| Crystal | Symmetry | Theory | Result |
|---|---|---|---|
| Ti2MoAl3 | Cmmm | DFT-r2SCAN | ρλ figure of merit along the worst transport axis 15.7 ×10⁻¹⁶ Ω m²; spin polarisation of the current 5 % |
| Sc$_{7}$SiS$_{5}$ | Cmcm | DFT-r2SCAN | ρλ figure of merit along the worst transport axis 33.7 ×10⁻¹⁶ Ω m² |